Computed values

Within r2SCAN, an O atom (bonded to 2 In and 2 Zn; to 2 In and 3 Zn without the defect; 2.68 Å from the defect) at interstitial H (charge -1; as a hydroxyl; nearest metals Zn at 2.4 Å, Zn at 2.5 Å, In at 2.9 Å, Zn at 3.0 Å and In at 3.1 Å) in a-InZnO (In:Zn = 1:2) (remark: not checked against measurements; a learned potential made the glass; it may ionize in a larger cell; metals trap two of the electrons, and in HSE06 such forms are almost never as stable as charge +1; includes a lasting rearrangement of the glass; without the cell's charged background, about 0.2 eV higher per unit of positive charge; with the core hole its sign may differ) is found to have an O 1s BE shift (initial state only) vs. mean O BE of the defect-free film of -0.13 eV and an initial-state chemical shift of the O 1s XPS binding energy from the same atom's defect-free value of -0.05 eV. the aqueous cleavage of the Si-N bond of SiF3-NHSiF3 (a cluster model of silicon nitride) by H3PO4 (3 further explicit waters, etchant at 1 mol/L, associative path) was studied in ωB97M-V/SMD//B3LYP-D4 (remark: this method missed its lab check; ωB97M-V's Si-N barriers are far below those from measured etch rates), where its contribution of the gas-phase electronic energy to Δ‡G at T = 25 °C equals 67.3 kJ/mol, its continuum solvation contribution to ΔG‡ at 25 °C equals -27.0 kJ/mol, its zero-point vibrational energy (ZPVE) contribution to the Gibbs energy of activation at 25 °C equals -1.4 kJ/mol, its thermal enthalpy correction to ΔG‡ (excluding ZPE) at 25 °C equals -4.2 kJ/mol and its ΔG‡ − ΔH‡ at 25 °C (entropic term, −TΔS‡) equals 8.8 kJ/mol. Within r2SCAN, a Zn atom (bonded to 4 O; 3.50 Å from the defect) at an O vacancy (charge 0; the missing O was bonded to 3 In; nearest metals In at 1.5 Å, In at 2.2 Å, In at 2.6 Å, In at 3.5 Å and Zn at 3.5 Å) in a-InGaZnO (In:Ga:Zn = 5:1:6) (remark: not checked against measurements; a learned potential made the glass; includes a lasting rearrangement of the glass; with the core hole its sign may differ) is found to have a Zn 1s BE shift (initial state only) vs. mean Zn BE of the defect-free film of 0.13 eV and an initial-state chemical shift of the Zn 1s XPS binding energy from the same atom's defect-free value of 0.30 eV. Within rev-vdW-DF2, Al(111) with adsorbed WCl5 and no other surface species or termination layer (adsorbed without dissociation, 0.91/nm²) is found to have a length of the shortest adsorbate-to-surface W-Al bond of 2.62 Å. Within PBEsol, polar orthorhombic HfO2 (space group 29) with a cation-site Ce fraction of 12.5% (film constrained in plane to the (111) net of the polar phase, biaxially strained by +2%, own lowest-energy orientation, alloy modeled by one Hf28Ce4O64 SQS) (remark: not checked against measurements) is found to have an energy difference from the polar Pca2_1 film, E − E_film(Pca2_1) of 0.0 meV per formula unit. O_i near the a-HfO2/a-InGaZnO4 interface (interface 1, 0.0 Å deep in a-HfO2, charge +2 bonded to 2 O, charge -2 bonded to 1 Ga + 1 Hf + 1 Zn) was studied in TASK (remark: one site in one model; one charge is only metastable; the glass itself may hold the carrier; includes a wider rearrangement of the stack; the defect moves or rebonds away from this site; not converged with the cell's size; its depth differs with its charge; the same calculation in HSE06 missed its lab check), where its Et − Ev (-1/-2), a-InGaZnO4 equals -0.09 eV. Within RPBE//rev-vdW-DF2, CH2* + O* → CH* + OH* on Rh(100) (remark: not checked against measurements) is found to have a surface reaction energy ΔE, each adsorbate in its own cell of -0.91 eV. Within r2SCAN, wurtzite GaN with Zn on 8.33% of the cation sites and Hf on 8.33% of the cation sites ((0001) film at +2% biaxial strain, one quasi-random Ga40Zn4Hf4N48 cell, uniform polarization reversal through the layered hexagonal structure) (remark: the same calculation in r2SCAN+rVV10 missed its lab check; real films switch at far lower fields) is found to have a theoretical intrinsic coercivity from the steepest slope of the polarization-reversal path, forward of 30.2 MV/cm and an intrinsic coercive field from max. dE/dP along the path, backward switching of 30.2 MV/cm. Within HSE06, the Ge(Si)–P(Si) complex in beta-silicon nitride (most stable configuration of each charge state) (remark: not checked against measurements) is found to have a relaxation volume for q = -1, EF at the VBM of 6.0 Å^3, a relaxation volume in charge state -1 with the Fermi level at the conduction band minimum of 3.7 Å^3, a change in formation energy per unit tensile biaxial strain in the (001) plane for charge state -1 with the Fermi level at the valence band maximum of -262 meV/%, a strain sensitivity of the defect formation energy under [100] uniaxial tensile stress, signed minimum over orientations (q = -1, Fermi level at VBM) of -104 meV/% and a strain coefficient of the formation energy (tension positive) for uniaxial loading along [100] with free lateral relaxation, most positive over orientations, charge -1, Fermi level at EV of -30 meV/%. Within PBEsol ΔSCF on r2SCAN+rVV10 geometries, an O atom (bonded to Ru, and to 2 Hf of the surface; one of 2 alike) of intact adsorbed RuO4 on clean (001) face of HfO2 in the monoclinic phase (at a coverage of 0.95/nm²) (remark: its lab check passed, but had no case like this; the surface is metastable, as it has a lower form; a bond of the surface opens) is found to have an O 1s core ionization energy (relative to the vacuum level of the surface with no adsorbate, calibrated using one experimental peak) of 536.63 eV and an O 1s CLS relative to the substrate component of 0.45 eV. Within TASK on r2SCAN geometries, 3C-SiC (space group F-43m) doped with 1.5×10²¹ cm⁻³ Be occupying 3.12% of the C sites (neutral impurities periodically arranged on sites of -42m symmetry, undoped crystal's r2SCAN cell dimensions, no spin-orbit interaction) (remark: not checked against measurements; another form is close in energy, and other methods may prefer it) is found to have a calculated HOMO–LUMO gap of the doped supercell over the sampled k-points of 0.169 eV. Within r2SCAN+rVV10, a wurtzite AlN(0001) capacitor with short-circuited W(110) electrodes (8 cation planes thick, bcc W strained to fit the film, abrupt single-domain model, polarized from bottom to top, with one N vacancy in the layer of cation plane 4 from the bottom, one per 42 Å², neutral cell) (remark: not checked against measurements) is found to have a shortest vacancy–Al distance after geometry optimization of 1.91 Å. Within LDA + Kubo-Greenwood on PBEsol geometries, antisite disorder in CoSi2 (Fm-3m) (long-range order parameter 0.74, where 1 is ordered and 0 random, begun with parallel moments, atoms at rest, averaged over directions, two spin channels in parallel) (remark: not checked against measurements; spin mixing could raise it; not fully relaxed) is found to have a residual electrical resistivity of 156 uOhm cm. Within optB88-vdW//rev-vdW-DF2, the reaction HfH(NH2)* → HfH* + NH2* on Hf/N-terminated HfN(100) (remark: this method puts whole depositions too far uphill) is found to have a surface reaction energy ΔE, each adsorbate in its own cell of 1.28 eV. The reaction HF(g) → HF(surface, split or whole) on H-saturated Si(110) (one H bonded to each top Si atom) after 2.4 HF per nm² have been adsorbed (periodic surface cell, 1.25 nm² in area) was studied in RPBE//r2SCAN+rVV10 (remark: r2SCAN+rVV10 missed its lab check on metals; a rebuilt layer, which a real surface needn't reach), where its mean differential reaction energy over the coverage step from 1.6 per nm² to this coverage equals -0.60 eV. The oxygen recoil atom in IGZO (layered, Ga/Zn ordering, b < a < c, PKA with 2 Ga and 2 Zn nearest neighbours, 182 atoms, 0 K, fired about 3° off the backward direction of one bond, 62° from the closest bond, 102° from [001], track passing 1.0 Å from the O atom 4.2 Å ahead, one simulation of a 15.7 eV kick) was studied in r2SCAN molecular dynamics (remark: may be off, as a trajectory didn't conserve energy well), where its recoil atom kinetic energy after 27.48 fs equals 2.76 eV, its recoil atom kinetic energy after 42.66 fs equals 1.53 eV, its recoil atom kinetic energy after 63.37 fs equals 0.32 eV, its recoil atom kinetic energy after 94.01 fs equals 0.12 eV, its recoil atom kinetic energy after 142 fs equals 0.07 eV and its recoil atom kinetic energy after 208.6 fs equals 0.24 eV.